HfTiVN3 (Imm2) by PET-OMat-S (machine-learned potential) → shear modulus (Hill average) 128.9 GPa, Young's modulus (Hill average) 330.3 GPa, Poisson's ratio (Hill average) 0.281, longitudinal speed of sound in a polycrystal 6.989 km/s, transverse speed of sound in a polycrystal 3.859 km/s, elastic Debye temperature 590.2 K
CsInS2 (R-3m) by vdW-DF2 → shear modulus (Hill average) 15.61 GPa, Young's modulus (Hill average) 41.04 GPa, elastic constant C11 51.52 GPa, elastic constant C12 31.75 GPa, elastic constant C13 23.09 GPa
TaMo2Pt (Ama2) by PET-MAD-S 1.6 (machine-learned potential) → shear modulus (Hill average) 79.76 GPa, Young's modulus (Hill average) 212.1 GPa, Poisson's ratio (Hill average) 0.329, longitudinal speed of sound in a polycrystal 4.614 km/s, transverse speed of sound in a polycrystal 2.327 km/s, elastic Debye temperature 308.2 K
Ge4Sn2S4TeSe (Cm) by PET-OMAD-S (machine-learned potential) → shear modulus (Hill average) 22.79 GPa, Young's modulus (Hill average) 57.86 GPa, highest zone-centre vibration of the computed cell 245.7 cm⁻¹, energy of mixing from Ge2SnS2Se and Ge2SnS2Te in the P3m1 structure 1.917 meV/atom, Poisson's ratio (Hill average) 0.270, longitudinal speed of sound in a polycrystal 3.686 km/s
Sr2AuAs (R-3m) by DFT (PBEsol) → shear modulus (Hill average) 15.96 GPa, Young's modulus (Hill average) 40.79 GPa, elastic constant C11 69.70 GPa, elastic constant C12 21.66 GPa, elastic constant C13 29.36 GPa, elastic constant C33 25.94 GPa
YSc2Al3N6 (P3m1) by PET-OMAD-S (machine-learned potential) → shear modulus (Hill average) 149.0 GPa, Young's modulus (Hill average) 363.0 GPa, elastic constant C11 429.3 GPa, elastic constant C12 135.4 GPa, elastic constant C13 75.96 GPa, elastic constant C33 496.9 GPa
K2LiInBr2Cl4 (P1) by MACE-MPA-0 (machine-learned potential) → shear modulus (Hill average) 4.61 GPa, Young's modulus (Hill average) 11.78 GPa, Poisson's ratio (Hill average) 0.277, longitudinal speed of sound in a polycrystal 2.485 km/s, transverse speed of sound in a polycrystal 1.380 km/s, elastic Debye temperature 140.7 K
MgCd3Pb2O8 (R-3m) by PET-OMat-S+D3(BJ) (machine-learned potential) → shear modulus (Hill average) 26.87 GPa, Young's modulus (Hill average) 74.94 GPa, elastic constant C11 156.4 GPa, elastic constant C12 106.2 GPa, elastic constant C13 90.49 GPa, elastic constant C33 182.0 GPa
Al2B5N6P (R3m) by PET-MAD-S 1.6 (machine-learned potential) → shear modulus (Hill average) 170.3 GPa, Young's modulus (Hill average) 422.0 GPa, elastic constant C11 470.0 GPa, elastic constant C12 174.0 GPa, elastic constant C13 106.2 GPa, elastic constant C33 729.4 GPa
CaAl2Ge2O8 (P-3) by DFT (PBEsol) → shear modulus (Hill average) 38.84 GPa, Young's modulus (Hill average) 102.7 GPa, elastic constant C11 170.9 GPa, elastic constant C12 82.47 GPa, elastic constant C13 54.97 GPa, elastic constant C33 147.8 GPa
Na2ThAu2Se4 (C2/m) by DFT (PBEsol) → shear modulus (Hill average) 11.57 GPa, Young's modulus (Hill average) 31.36 GPa, Poisson's ratio (Hill average) 0.355, longitudinal speed of sound in a polycrystal 2.588 km/s, transverse speed of sound in a polycrystal 1.228 km/s, elastic Debye temperature 143.1 K
chalcopyrite BeGeAs2 by DFT (r2SCAN) → shear modulus (Hill average) 58.05 GPa, Young's modulus (Hill average) 139.3 GPa, elastic constant C11 134.3 GPa, elastic constant C12 49.54 GPa, elastic constant C13 47.61 GPa
Al5PAs4 (I-4m2) by GFN1-xTB (tight binding) → shear modulus (Hill average) 29.67 GPa, Young's modulus (Hill average) 77.67 GPa, elastic constant C11 115.1 GPa, elastic constant C12 32.72 GPa, elastic constant C13 55.16 GPa, elastic constant C33 92.96 GPa
In2Al2N3Sb (Pm) by PET-OMat-S (machine-learned potential) → shear modulus (Hill average) 38.97 GPa, Young's modulus (Hill average) 102.2 GPa, highest zone-centre vibration of the computed cell 686.4 cm⁻¹, Poisson's ratio (Hill average) 0.311, longitudinal speed of sound in a polycrystal 5.103 km/s, transverse speed of sound in a polycrystal 2.672 km/s
Au6AgPd (Cmmm) by PET-MAD-S 1.6 (machine-learned potential) → shear modulus (Hill average) 26.92 GPa, Young's modulus (Hill average) 75.11 GPa, Poisson's ratio (Hill average) 0.395, longitudinal speed of sound in a polycrystal 3.056 km/s, transverse speed of sound in a polycrystal 1.271 km/s, elastic Debye temperature 165.2 K
Y3ScO (Pm-3m) by MACE-MPA-0 (machine-learned potential) → shear modulus (Hill average) 44.32 GPa, Young's modulus (Hill average) 109.2 GPa, elastic constant C11 104.3 GPa, elastic constant C12 49.68 GPa, elastic constant C44 61.28 GPa, Poisson's ratio (Hill average) 0.232